Simulation summary

- interstitial H near SiO₂ on Si-strained Si₀.₇₅Ge₀.₂₅(110), 4.3 Å deep in the amorphous SiO₂ measured from interface #1, number of Si bonds 1 for charge +1 e and 1 for charge -1 e: TASK (remark: one site in one model; its rebonding leaves an atom further out short of a bond; the same calculation in HSE06 missed its lab check) Et − Ev (+1/-1), Si₀.₇₅Ge₀.₂₅ 0.26 eV
- N on Si's site with added H near the interface of pseudomorphic Si0.75Ge0.25 on Si(001), located in Si₀.₇₅Ge₀.₂₅, interface 1 at a distance of 7.9 Å: TASK (remark: one site in one model; one charge is only metastable; the passivant doesn't stay bonded at the defect; the same calculation in HSE06 missed its lab check) Et − Ev (+1/0), Si₀.₇₅Ge₀.₂₅ -0.63 eV, Et − Ev (0/-1), Si₀.₇₅Ge₀.₂₅ 1.16 eV
- substitutional P on the Si site near the interface in the HfO₂/SiO₂/Si₀.₇₅Ge₀.₂₅(001) stack, Si₀.₇₅Ge₀.₂₅ strained to Si, depth 2.1 Å in Si₀.₇₅Ge₀.₂₅ from interface 1, upper Si₀.₇₅Ge₀.₂₅(001)/SiO₂ interface: HISS (remark: one site in one model; includes a wider rearrangement of the stack; the same calculation in HSE06 missed its lab check) Et − Ev (+1/0), Si₀.₇₅Ge₀.₂₅ 0.66 eV